BN [F-43m], +2.25% shear strain between [110] and [001]
functional: DFT-LDA
strain-induced change in total energy: 4.312 meV per atom
shear stress: 10.68 GPa

rhombohedral NbKO3, +0.5% biaxial strain in the (10-10) plane
functional: r2SCAN meta-GGA
strain-induced change in total energy: 0.248 meV per atom
average in-plane stress (σxx + σyy)/2 (tensile > 0): 0.839 GPa

ordered CdS0.75Se0.125Te0.125 [R3m, no. 160], +2% uniaxial strain along [0001]
functional: r2SCAN meta-GGA
strain-induced change in total energy: 2.194 meV per atom
tension-positive uniaxial stress: 1.325 GPa

zinc-blende ZnS, +1.5% shear strain between [110] and [001]
functional: DFT-LDA
strain-induced change in total energy: 0.617 meV per atom
shear stress: 0.715 GPa

ZnSiPSb [Cc, no. 9], -1.5% biaxial strain in the (001) plane
functional: PBEsol+D3(BJ)
strain-induced change in total energy: 3.443 meV per atom
average in-plane stress (σxx + σyy)/2 (tensile > 0): -1.732 GPa

AlGaZnS2O2 [C2, no. 5], -1% biaxial strain in the (001) plane
functional: DFT (PBEsol)
strain-induced change in total energy: 1.746 meV per atom
average in-plane stress (σxx + σyy)/2 (tensile > 0): -1.741 GPa

Ag4TiTe4 [I-42m], -1.5% biaxial strain in the (110) plane
functional: r2SCAN+rVV10
strain-induced change in total energy: 2.907 meV per atom
average in-plane stress (σxx + σyy)/2 (tensile > 0): -1.097 GPa

AlGa2ZnCa [I-4m2, no. 119], +3% biaxial strain in the (001) plane
functional: BEEF-vdW
remark: doubtful
strain-induced change in total energy: 11.04 meV per atom

Al3In3NP5 [P3m1, no. 156], +1.5% uniaxial strain along [1-100]
functional: r2SCANh
strain-induced change in total energy: 1.888 meV per atom
tension-positive uniaxial stress: 1.859 GPa

Al2BAs3 [I-4m2, no. 119], +1.5% biaxial strain in the (001) plane, other dimensions held
functional: r2SCAN meta-GGA
strain-induced change in total energy: 5.268 meV per atom
average in-plane stress (σxx + σyy)/2 (tensile > 0): 2.774 GPa

Pd2Cl5F3 [Cm], -2.4% biaxial strain in the (001) plane
functional: CHGNet 0.3.0 (machine-learned potential)
strain-induced change in total energy: 1.738 meV per atom
average in-plane stress (σxx + σyy)/2 (tensile > 0): -0.301 GPa

Pt3Mo [Pmmn, no. 59], +1.6% biaxial strain in the (100) plane
functional: HSE06 hybrid DFT
strain-induced change in total energy: 12.09 meV per atom
average in-plane stress (σxx + σyy)/2 (tensile > 0): 7.675 GPa